When SnGe₄O(AsO₄)₆ [R3̄, no. 148] is calculated with G₀W₀@r2SCAN, the one-shot GW band gap is 6.03 eV.

We ran G₀W₀@r2SCAN on Ge₅O(AsO₄)₆ [R3̄, no. 148] (atoms: as cut) and found that its one-shot GW band gap is 6.11 eV.

We ran G₀W₀@r2SCAN on NaAlTe2 [I-42d] (against: water) and found that its one-shot GW band gap is 3.77 eV.

We ran G₀W₀@r2SCAN on Ba₃H₂Si₂O₆ [Pmn2₁, no. 31] and found that its one-shot GW band gap is 7.69 eV.

We ran G₀W₀@r2SCAN on LiZn8InSe7S3 [P2/m] and found that its one-shot GW band gap is 2.77 eV.

When Zr₂VW₂ReO₁₆ [P1̄, no. 2] is calculated with G₀W₀@r2SCAN, the one-shot GW band gap is 2.42 eV.

When K₄MgSi₂Se₂ [P4̄2m, no. 111] is calculated with G₀W₀@r2SCAN, the one-shot GW band gap is 1.82 eV.